Computed values

Calculations on the (110) surface of V3CoNi2 [P4/mmm] (8.9 Å film) with r²SCAN yield an average nearest-neighbor distance of 2.435 Å, an extent of the slab's atomic coordinates along the surface normal of 7.115 Å and a shortest interatomic distance of 2.370 Å. Calculations on a (10-10)-oriented NiAgCu4 surface [P-3m1, no. 164] (slab thickness = 6.7 Å) with r²SCAN yield an average nearest-neighbor distance of 2.459 Å, an extent of the slab's atomic coordinates along the surface normal of 5.664 Å and a shortest interatomic distance of 2.402 Å.